Calculated properties

Experimentally, undoped O4TiZn2 (cubic inverse spinel, Fd-3m) has an optical gap of 3.56 eV (direct Tauc plot, phase assigned within multiphase powder, diffuse reflectance Tauc plot). With HSE06, we obtain for the point defect Sc_Ti in ordered inverse spinel O₄TiZn₂ (on 1 of 4 sublattice sites) a theoretical widest gap near the Fermi level of 3.518 eV, a theoretical gap between filled and empty levels of 0.000 eV, a net spin moment of the cell of 1 μB and a largest spin moment on one atom of 0.154 μB.
Calculations on the point defect P_Se in rhombohedral MgPb₃S₃Se (R3m) (on 1 of 4 sublattice sites) with HSE06 yield a theoretical widest gap near the Fermi level of 0.399 eV and a theoretical gap between filled and empty levels of 0.000 eV.